Ta₄FeRh, thin film exposing the (101) face, ~8 Å thick, outermost Fe replaced by Mn
functional: PBEsol
vacuum work function: 4.43 eV

monoclinic Y₂Al₃Si₂ (#12), (001) surface, 12.9 Å slab
functional: r2SCAN
vacuum work function: 3.73 eV

monoclinic Y₃Ag₂Si₄ (#12), (010) surface, 4.2 Å slab
functional: LDA
vacuum work function: 4.32 eV

Nb2W8Mo (C2/m), (001) surface, 20.5 Å film
functional: r2SCAN
vacuum work function: 3.91 eV

ScPtIn2 (I4/mmm), (100) surface, 6.7 Å film
functional: LDA
vacuum work function: 4.06 eV

hexagonal Y₃CBi (#194), (101̄0) surface, 17.5 Å slab
functional: LDA
vacuum work function: 3.08 eV

Sc6Se2S3 (C2/m), (010) surface, 16.4 Å film
functional: SCAN+rVV10
vacuum work function: 3.35 eV

tetragonal BaPdZnSb₂ (#129), (110) surface, 7.1 Å slab
functional: r2SCAN
vacuum work function: 3.83 eV

tetragonal YIr₂GaSi (#129), (100) surface, 10.2 Å slab
functional: OFR2
vacuum work function: 4.14 eV

orthorhombic Y₃Si (#62), (010) surface, 13.6 Å slab
functional: HSE12s
vacuum work function: 3.06 eV

tetragonal CePd₂Si₂ (#139), (100) surface, 6.2 Å slab
functional: PBEsol
vacuum work function: 3.98 eV

monoclinic Ta₂S₃ (#11), (110) surface, 11.4 Å slab
functional: PBEsol
vacuum work function: 3.50 eV

rhombohedral Zr₂GaN (#160), (112̄0) surface, 9.7 Å slab
functional: LDA
vacuum work function: 3.27 eV

tetragonal RuNbO₄ (#113), (100) surface, 7.2 Å slab
functional: r2SCAN
vacuum work function: 6.26 eV

eta-AuSn₄ (#68), (010) surface, 5.9 Å slab
functional: vdW-DF-C09
vacuum work function: 3.74 eV

tetragonal BaAuNiSn₂ (#129), (100) surface, 9.4 Å slab
functional: HSE06
vacuum work function: 3.69 eV

rhombohedral Ti₃Nb₂Al₂ (#166), (0001) surface, 6.7 Å slab
functional: LDA
vacuum work function: 3.51 eV

CaCo₂Si₂, thin film exposing the (100) face, ~10 Å thick, outermost Co replaced by Pd
functional: HSE06
vacuum work function: 3.98 eV

monoclinic Mo₂ReSSe₅ (#8), ultrathin sheet, 2-layer slab
functional: HISS
remark: doubtful
vacuum work function: 4.13 eV

monoclinic Pt₂Pd₈Bi (#12), (100) surface, 13.8 Å slab
functional: HSE06
vacuum work function: 5.15 eV

InSnSe3 (P-1), (001) surface, 14.4 Å film
functional: PBEsol
vacuum work function: 5.15 eV

tetragonal Sr₆MgAg (#139), (100) surface, 11.4 Å slab
functional: HSE06
vacuum work function: 2.64 eV

monoclinic WMo₂Al₈ (#12), (100) surface, 13.5 Å slab
functional: mBEEF
vacuum work function: 4.18 eV

Ba₃IrO₆, thin film exposing the (010) face, roughly 12 angstroms thick, using the ordered phase's crystallographic axes
functional: PBEsol
remark: not the ground state
vacuum work function: 3.62 eV